* amorphous ternary oxide containing gallium and zinc in a mole ratio of 1 to 2, O atom (bonded to 1 Ga and 3 Zn at 1.85 to 2.20 Å), non-defective cell, melt-quench realization 6: HSE06 on r2SCAN geometries (remark: such values missed their lab check; a learned potential made the glass) ¹⁷O quadrupolar coupling constant C_Q -2.97 MHz
* β-Ga2O3 (C2/m) with Te on 4.17% of the Ga sites (1.6×10²¹ cm⁻³), periodic array of neutral dopants, site beside 6 O, at the undoped r2SCAN lattice, site symmetry m, no spin-orbit coupling: HSE06 on r2SCAN geometries (remark: not checked against measurements; another form is close in energy, and other methods may prefer it) mean energy of the majority-spin Te p level in the conduction band (above the valence band edge) 6.62 eV, bottom of the majority-spin Te p level in the conduction band (above the valence band edge) 6.28 eV, top of the majority-spin Te p level in the conduction band (above the valence band edge) 6.91 eV, filling of the majority-spin Te p level in the conduction band 0.0 %, share on Te of the majority-spin Te p level in the conduction band 41 %
* solid Mn(C4H11NO)(acac)2 (C4H11NO has SMILES CN(C)CCO), molecular crystal, space group P-1, 2 formula units per primitive cell: rev-vdW-DF2 mass density 1.329 g/cm3, Γ-point frequency of the lowest optical branch 34 1/cm
* anatase TiO₂ (#141), Feᵢ diffusion, path: the lowest for long-range travel, charge +3: HSE06 (remark: the supercell may bias an open shell's anisotropy; not checked against measurements) lowest principal value of the migration dipole tensor, P_saddle − ⟨P_ground⟩ with the ground state averaged over its orientations (positive when it dilates the lattice) -7.3 eV, middle eigenvalue of ΔP = P_saddle − ⟨P_ground state⟩, with ⟨ ⟩ the average over orientations (positive for lattice expansion) 1.6 eV, ΔP_max, largest principal elastic dipole of the transition state after subtracting the orientation-averaged ground-state dipole (positive for dilatation of the crystal) 4.6 eV
* WC (#187), WC prototype, [0001] tensile loading, all other stresses zero: RPBE (remark: past the first instability in r2SCAN) true stress σ at a tensile strain of 30% 100.6 GPa, true stress σ at a tensile strain of 32.5% 99.1 GPa, true stress σ at a tensile strain of 35% 96.4 GPa
* the gas-phase protolysis Ti(OH)Br3 + H2O → Ti(OH)2Br2 + HBr: PBE0-D3(BJ)//ωB97X-D3(BJ) (remark: the same calculation in ωB97M-V missed its lab check on activation energies) ΔH‡(298 K) relative to separated reactants on the singlet surface 28.7 kJ mol⁻¹
* Si₂N₂O (#36), substitutional antimony impurity at the silicon site, net spin moment: 0 μB for charge +1, 1 μB for charge 0: HISS (remark: such values missed their lab check) vertical photoluminescence energy for electron capture at charge +1 1.68 eV, Franck-Condon photoionization energy for electron release from charge 0 5.57 eV, vertical optical emission energy, defect to valence band, charge 0 before capture 1.86 eV, vertical optical transition energy for hole ionization at q = +1 5.75 eV
* (0001)-oriented β-Si₃N₄ with 6.0 NH₂ and 6.0 NH surface species per nm², band of the Si-N stretch of NH2 bonded to Si (mixed with the motion of the slab's own bonds; 4 modes per cell) at the reacting site after the step Mo(CO)6 → Mo(CO)5* + CO, in-plane cell area of 1.5 nm²: rev-vdW-DF2 (remark: such values missed their lab check in r2SCAN+rVV10; the product may have lower forms) intensity-weighted mean harmonic frequency 816 1/cm
* Nd-doped antipolar orthorhombic Pbca HfO₂ with 6.25% Nd on the cation sites and 1.56% charge-compensating O vacancies on the O sites, Hf₃₀Nd₂O₆₃ SQS supercell, one configuration, matched to the polar phase's (111) plane at +2% biaxial strain, own lowest-energy orientation: HSE06 on r2SCAN+rVV10 geometries (remark: not checked against measurements; 4f levels left out) highest occupied level relative to that of the polar Pca2_1 film, aligned at the anions -0.09 eV, conduction-band offset relative to the polar Pca21 film (anion-aligned) 0.75 eV
* the reaction 1/2 [Al(N(CH3)2)3]2(g) + NiCp(NO)(g) → NiAl(s) + CpH(g) + 3 CH3NCH2(g) + 1/2 N2(g) + H2O(g): ωB97M(2) with measured sublimation enthalpies and rev-vdW-DF2's formation energy of the solid (remark: the same calculation in ωB97M-V missed its lab check) 298 K reaction enthalpy 1.77 eV
* adsorbate-free ZrN(100), ordered monolayer of the thiol C18H38S (R-SH → RS* + ½ H2, R = octadecyl), 3.18 molecules/nm², 1 per cell: r2SCAN+rVV10 on rev-vdW-DF2 geometries (remark: not checked against measurements) monolayer formation energy per molecule from the uncoated substrate and the vapor (negative values favorable) -3.57 eV, φ (uncoated substrate) 2.28 eV
* a-Al₂O₃ on a-In₃GaZn₂O₈, O vacancy with added H (charge +3; 1.2 Å into the amorphous In3GaZn2O8 from the interface; nearest its centre are H at 0.0 Å, O at 1.0 Å and O at 1.9 Å) in a stack: PBEsol on HSE06 geometries (remark: atoms' shifts narrowly missed their lab check; one small model of the interface; includes a wider rearrangement of the stack; atoms move off their sites; the passivant doesn't stay bonded at the defect) initial-state contribution to the defect-induced O 1s binding-energy shift of an atom 2.9 Å from the defect's center 0.76 eV, initial-state contribution to the defect-induced O 1s binding-energy shift of an atom 3.0 Å from the defect's center 0.64 eV, initial-state contribution to the defect-induced O 1s binding-energy shift of an atom 3.3 Å from the defect's center -0.33 eV, defect-induced initial-state In 3d binding-energy shift for one atom 3.3 Å from the defect center (lower-valued of 2 site types at that distance) 0.52 eV, defect-induced In 3d BE shift without final-state effects (one atom 3.3 Å from the defect center, higher signed value of the 2 site types there) 0.58 eV, initial-state contribution to the defect-induced O 1s binding-energy shift of an atom 3.4 Å from the defect's center 0.32 eV
* tetragonal (P42/nmc) ZrO2 with Y on 12.5% of the cation sites and compensating vacancies on 3.12% of the O sites, clamped to the polar phase's (111) plane at 0% biaxial strain, in its own lowest orientation, one quasi-random Zr28Y4O62 cell: HSE06 on r2SCAN+rVV10 geometries (remark: the same calculation in r2SCAN+rVV10 missed its lab check; a more distorted form of the stress-free polar phase is lower) relative energy (polar Pca2_1 film = 0) -37.4 meV per formula unit
* alpha-quartz SiO₂, pair made of an interstitial sodium atom and a substitutional aluminum impurity at the silicon site, charge +1, spin 1/2, about C1 symmetry, nucleus: O with 2 Si at 1.60 to 1.63 Å, 2.57 Å from the atom with the most spin: HSE06 (remark: HSE06, which gave the structure, may spread the hole too far) ¹⁷O isotropic hyperfine coupling constant -10.7 MHz, electron–nuclear dipolar coupling constant T for ¹⁷O (A∥ = A_iso + 2T) -11.0 MHz, ¹⁷O quadrupole coupling constant -5.11 MHz, EFG asymmetry parameter η 0.21, spin density integrated over the atom's Voronoi cell 0.060 electrons, integrated s spin density inside the atomic PAW sphere 0.002 electrons
* c-BN, interstitial lithium atom, charge state +1: HSE06 (partly with r2SCAN force constants) + T-matrix (remark: not checked against measurements; the defect's scattering is probably a little low; a charged defect's resonance can depend on the cell's size) lowest phonon resonance frequency (sharp or broad resonance) in the scattering phase shifts 24 THz
* bixbyite In2O3 (Ia-3), N on O's site next to interstitial H, net spin 0 μB at charge +2 and 1 μB at charge +1, in a metastable form at charge +2: HSE06 (remark: one charge is never the lowest (negative U); a lower electronic state was found; one vibration describes it poorly; the host also self-traps holes; from an extrapolated curve; such barriers missed their lab check, and real ones can be far lower) Marcus barrier for hole capture in charge state +1 0.22 eV
* pristine Ni(111), ordered monolayer of the thiol C6H6S (R-SH → RS* + ½ H2, R = phenyl), 3.85 molecules/nm², 2 per cell: r2SCAN+rVV10 on rev-vdW-DF2 geometries (remark: this kind of calculation missed its lab check; such changes were mostly too negative; a ring has leant over, and binds through its carbons) ΔΦ -1.58 eV
* bare rutile GeO2(110), ordered monolayer of the amine C18H39N (R-NH2 → RNH2*, R = octadecyl), 2.8 molecules per nm², 1 per cell: r2SCAN+rVV10 on rev-vdW-DF2 geometries (remark: this kind of calculation missed its lab check; sensitive to the slab's thickness; such changes were mostly too negative) WF shift vs. uncoated substrate (flat-band vacuum-level step) -2.82 eV
* Y-W co-doped Pbcn HfO₂ (6.25 cat.% Y, 3.12 cat.% W), stress-free, Hf₂₉Y₂WO₆₄ SQS supercell, one configuration: r²SCAN (remark: not checked against measurements) ΔE vs. Pca2_1 18.3 meV per formula unit
* the reaction Ru(dmbd)(CO)3* → Ru(CH3C(CH2)C(CH2)CH2)(CO)3* + H* on Al-terminated RuAl(100) precovered with 4.3 C2H5 per nm², 1.61 nm² cell, dmbd: 2,3-dimethylbutadiene: r2SCAN+rVV10//rev-vdW-DF2 (remark: the same calculation in rev-vdW-DF2 missed its lab check on clean surfaces' barriers; it binds differently on the clean surface) transition-state energy relative to that on the clean surface, both referenced to the gas phase 1.71 eV
* protonolysis reaction Pt(NH₂)₂F₄(g) + NH₃(g) → Pt(NH₂)₃F₃(g) + HF(g): ωB97X-D3(BJ) (remark: spin-contaminated; a species has a lower, rearranged form) entropy of reaction at 298 K and 1 bar -11.3 J/(mol K), zero-point energy correction to the reaction enthalpy -0.4 kJ mol⁻¹
* amorphous La₂Si₂O₇ network, one H2O molecule, at one cell's bottleneck, in a ring of 2 La, 3 Si and 5 O atoms, centred 1.29 Å from the nearest atom of the undisturbed glass, closest contact H to O 1.82 Å: r2SCAN+rVV10 (remark: not checked against measurements; a learned potential made the glass; bonds of the glass change; for the intact gas, which may also react with the glass; a lower path may be missing) energy barrier for permeation from the gas phase to the highest saddle point on the most favourable path through the glass 0.62 eV, zero-point energy correction to the permeation barrier 0.11 eV
* an O vacancy with added F near the interface of Al2O3 on As-terminated In0.5Ga0.5As(001), 5.2 Å into the amorphous Al2O3 from interface 1, the upper As-terminated (001) face of In0.5Ga0.5As against Al2O3: r²SCAN (remark: one site in one model; not checked against measurements) detachment energy of fluorine as a free atom, with the charge state staying at +1 7.04 eV
* adsorbate-free RuO₂(110), ordered monolayer of the sulfonic acid C4H10O3S (R-SO3H → RSO3* + H*, R = butyl, H* on a surface anion), 5.1 molecules/nm², 2 per cell: BEEF-vdW on rev-vdW-DF2 geometries (remark: not checked against measurements; r2SCAN+rVV10's magnetism here may be an artefact; not every molecule is bonded to the surface; without spin, though the layer may be magnetic) monolayer formation energy per molecule from the uncoated substrate and the vapor (negative values favorable) -1.60 eV
* amorphous ternary oxide containing indium and gallium in a mole ratio of 1 to 1, O atom (bonded to 2 In and 2 Ga at 1.98 to 2.54 Å), non-defective cell, melt-quench realization 5: r²SCAN (remark: such values missed their lab check; a learned potential made the glass) ¹⁷O quadrupolar coupling constant C_Q 2.62 MHz, EFG asymmetry parameter η 0.67
* cubic Y₂O₃ (#206), pair made of an oxygen vacancy defect and a substitutional hafnium impurity at the yttrium site, charge 0, spin 1/2, on the Y site with 6 O at a mean 2.28 Å, about C1 symmetry, nucleus: O with 4 Y at 2.23 to 2.31 Å, 2.31 Å from the atom with the most spin: HSE06 net p-electron spin within the atom's projector augmented-wave sphere 0.011 electrons
* ZnInGaO4 (R3m), Ce on Zn's site, ordered model, charge +2, no free-carrier scattering, 1e20 defects/cm³: PBEsol (partly with r2SCAN force constants) + T-matrix and Boltzmann transport (remark: the same calculation in r2SCAN missed its lab check on dopants that give free carriers; the defect's scattering is probably a little low; the real, disordered material conducts heat much less well) phonon thermal conductivity normal to the c-axis at room temperature 15.2 W m⁻¹ K⁻¹, lattice contribution to the thermal conductivity in the c direction at room temperature 10.3 W m⁻¹ K⁻¹
* slab model of the tetragonal Hf₀.₅Zr₀.₅O₂ (100) surface (P42/nmc, free-standing, 8 cation layers), 1 NH-for-O substitution(s) per 37 Å² surface cell on each side, layer-by-layer Hf/Zr ordering, indices of the 3.6 × 3.6 × 5.2 Å bulk cell: r2SCAN+rVV10 (remark: not checked against measurements; it may have no barrier to the lower form; only metastable) cation-plane spacing d(1–2), numbered from the outermost plane, mean of top and bottom 1.506 Å, cation-plane spacing d(2–3), numbered from the outermost plane, mean of top and bottom 1.885 Å, cation-plane spacing d(3–4), numbered from the outermost plane, mean of top and bottom 1.813 Å, cation-plane spacing d(4–5), numbered from the outermost plane, mean of top and bottom 1.760 Å
* single interstitial Pd atom in a-Ru₃₇Ta₃₇N₂₆, geometry-optimized from the largest cavities, site average: PBEsol on r2SCAN geometries (remark: the same calculation in r2SCAN missed its lab check; a learned potential made the glass; single hops understate the barrier to diffusion) activation energy of the lowest-barrier elementary jump 1.63 eV, saddle-point energy of the lowest-barrier hop relative to bulk Pd 2.25 eV
* the aqueous cleavage of the Si-Si bond of Si(OH)3-SiF3 (a cluster model of silicon) by OH⁻, 3 further explicit waters, etchant at 1 mol/L, associative path: r2SCAN-D4/SMD//B3LYP-D4 (remark: this method missed its lab check) complexation free energy at 25 °C (reactant complex minus separated reactants) -39.4 kJ mol⁻¹, relative Gibbs free energy of TS1 (Si-O bond forming and 2 H transfers, 25 °C, separated reactants set to zero) 16.9 kJ mol⁻¹, ΔG(INT1, adduct) at 25 °C relative to separated reactants -27.0 kJ mol⁻¹, ΔG_TS2 (Si-Si breaking, T = 25 °C, relative to the free reactants) -6.9 kJ mol⁻¹, Gibbs free energy of the second intermediate (bond cleaved, new group on the central atom) relative to the separated reactants at 25 °C -60.3 kJ mol⁻¹, free energy of the third intermediate, with the bond cleaved and a new group attached to the centre, with respect to the isolated reactants at 25 °C -3.8 kJ mol⁻¹
* monoclinic HfO₂ (#14), pair made of an interstitial lithium atom and a substitutional carbon impurity at the oxygen site, charge state +1, at the O site coordinated by 4 Hf at 2.14–2.25 Å: r²SCAN (remark: such values missed their lab check, which had only other elements; the frozen core may make Hf's shifts 10 to 20% too large) initial-state Hf 4f BE shift vs. pristine bulk (one atom, 3.9 Å from defect center) 0.60 eV
* bare wurtzite ZnO(101̄0) surface, Ga atom (in C2H6Ga; bonded to 2 C, and to 2 O of the surface) of the adsorbed product of the step GaMe3 → GaMe2* + Me*, surface coverage 0.75 nm⁻²: r2SCAN ΔSCF on r2SCAN+rVV10 geometries (remark: its lab check passed, but had no case like this; its calibration, in a metal, may not carry over; the product may have lower forms) E_B(Ga 2p3/2) (adsorbate-free surface E_vac = 0, calibrated to one experimental line) 1122.31 eV